Simulation summary

crystal	space group	case	functional	remark	formation energy [eV]
NaBaBi	P31m	neutral Bi vacancy (next to 6 Ba and 3 Na), 27-atom cell, from the pure elements	DFT-PBEsol	doubtful	3.1